Calculated properties

Task: estimate the RPBE//rev-vdW-DF2 result for the dissociation of adsorbed HCO into adsorbed CH and O on Ru(10-15) (remark: not checked against measurements).
Answer: ΔE of reaction with adsorbates at infinite separation -1.12 eV